Computed values

Tb4MgIr in F-43m; r2SCAN meta-GGA; elastic constant C11: 97.7 GPa; elastic constant C12: 41.3 GPa; elastic constant C44: 25.3 GPa
BaAg2Se2 in C2/c; r²SCAN+rVV10; elastic constant C46: -1.5 GPa
Ga2Al2GeO8 in C2/m; r2SCAN meta-GGA; elastic constant C11: 230 GPa; elastic constant C12: 122 GPa; elastic constant C13: 131 GPa; elastic constant C22: 407 GPa; elastic constant C23: 105 GPa; elastic constant C33: 365 GPa
YHfCu6 in Pmm2; r2SCAN meta-GGA; elastic constant C44: 33.7 GPa; elastic constant C55: 33.4 GPa; elastic constant C66: 39.9 GPa
Sc2Mg3Pt4 in C2/m; r2SCAN meta-GGA; elastic constant C46: -14.7 GPa
ScGe3 in Cmcm; r2SCAN meta-GGA; elastic constant C44: 60.8 GPa; elastic constant C55: 79.9 GPa; elastic constant C66: 59.0 GPa
PrCrB4 in Pbam; r2SCAN meta-GGA; elastic constant C44: 198 GPa; elastic constant C55: 197 GPa; elastic constant C66: 173 GPa
K6Be4O(CO3)6 in R-3; r2SCAN meta-GGA; elastic constant C15: 1.4 GPa